Computed values

Calculations on an O atom (neighbours Ga at 1.86 Å (which has 4 O), Ga at 1.88 Å (4 O), Ga at 1.91 Å (4 O); 3.26 Å from the defect) at an O vacancy holding one H (charge +1; as H on metal; the missing O was bonded to 3 Ga; nearest metals Ga at 1.9 Å, Ga at 2.1 Å, Ga at 2.1 Å, Ga at 3.0 Å and Ga at 3.2 Å) in a-Ga₂O₃ with HSE06 ΔSCF on r²SCAN geometries (remark: not checked against measurements; a learned potential made the glass; without the cell's charged background, about 0.2 eV higher per unit of positive charge) yield a core-level O 1s binding-energy shift (relative to its element's mean in the defect-free film) of 0.36 eV.
With HSE06 ΔSCF on r²SCAN geometries, we obtain for an O atom (of a hydroxyl; neighbours Ga at 1.96 Å (which has 5 O), In at 2.17 Å (6 O), In at 2.64 Å (7 O); H at 1.000 Å; 1.0 Å from the defect) at an O vacancy holding two H (charge +2; as one H on metal and a hydroxyl; the missing O was bonded to 1 In and 2 Ga; nearest metals Ga at 1.9 Å, In at 2.2 Å, Ga at 2.5 Å, Ga at 2.8 Å and Ga at 3.6 Å) in amorphous oxide of In and Ga in the atomic ratio 1:2 (remark: a learned potential made the glass; without the cell's charged background, about 0.2 eV higher per unit of positive charge) a core-level O 1s binding-energy shift (relative to its element's mean in the defect-free film) of 0.86 eV.